Simulation summary

Cd3 Mg3 Se5 Te1 (P3m1, no. 156), -2.4% uniaxial strain along [0001], other dimensions held by DD-RSH-CAM -> calculated smallest direct gap 2.010 eV
strontium magnesium sulfide (SrMg₂S₃) (P3̄m1, no. 164) by optB88-vdW -> mean electron effective mass 0.47 electron masses
zinc-blende GaN (F-43m), -3% biaxial strain in the (110) plane by PBEsol+D3 -> calculated smallest direct gap 1.692 eV [experiment: unstrained GaN (cubic, F-43m): band gap = 3.3 eV]
intermetallic MnCo₂Pt (P4/mmm, no. 123) by HSE06 -> lowest optical phonon at the zone centre (negative if imaginary) 148.5 cm⁻¹